Computed values

Compound	Space group	Method	Result
Cs₂CdZn₂O₄	C2/m, no. 12	r2SCAN meta-GGA	mean Bader basin volume (Cs) 30.0 Å³; mean Bader basin volume (Cd) 15.7 Å³; mean Bader basin volume (Zn) 10.9 Å³; mean Bader basin volume (O) 14.9 Å³
K₄IrO₅	I4, no. 79	r2SCAN meta-GGA	mean electron mass 1.90 m_e
RhInGa	Pnma, no. 62	r2SCAN meta-GGA	states at the Fermi level 0.30 per eV per atom
Sr₂TaPt₇P₃	I-4m2, no. 119	r2SCAN meta-GGA	resistivity times mean free path along worst axis 43.2 ×10⁻¹⁶ Ω m²
Cs2NaVF6	C2/m	r2SCAN+U	bulk modulus 39 GPa
SrO	P63/mmc	r2SCAN meta-GGA	hole mass (in the ab plane) 2.8 m_e; hole mass (along c) 0.69 m_e
C₄H₉N₄Sb	P-1, no. 2	r2SCAN+rVV10 shifted to the HSE06 gap	refractive index at 589 nm (at 36° from c) 1.74; refractive index at 589 nm (at 37° from b) 1.76; refractive index at 589 nm (at 30° from a) 2.04
Co₃Ga₃Ge	R-3m, no. 166	r2SCAN meta-GGA	quadrupole coupling size (Ga) 38.2 MHz; highest NQR line (Ga) 19.5 MHz; field gradient Vzz (Ge) 9.73 ×10²¹ V/m²; field gradient's asymmetry (Ge) 0.00; quadrupole coupling size (Ge) 46.1 MHz; highest NQR line (Ge) 7.68 MHz
CuAuGa₂Se₄	I-4, no. 82	r2SCAN meta-GGA	electron density of states mass 0.040 m_e; effective density of conduction states at 300 K 2e+17 per cm³; distance to the next conduction band 2.20 eV; hole mass 0.63 m_e; hole density of states mass 0.87 m_e; effective density of valence states at 300 K 2e+19 per cm³
La₂IrIn	P4/mmm, no. 123	r2SCAN meta-GGA	reflectance (450 nm) 51 %; reflectance (550 nm) 51 %; reflectance (633 nm) 56 %; reflectance (650 nm) 58 %
NaRhP₂O₇	P2₁, no. 4	r2SCAN + SOC	valence spin splitting 0.00 meV; valence spin splitting coefficient α 0.06 eV Å; conduction spin splitting 9 meV
Mg₆Zn₂In	Immm, no. 71	r2SCAN meta-GGA	interband ε2 (0.5 eV) 140; interband ε2 (0.75 eV) 95; interband ε2 (1 eV) 68; interband ε2 (1.25 eV) 49; interband ε2 (1.5 eV) 39; interband ε2 (2 eV) 17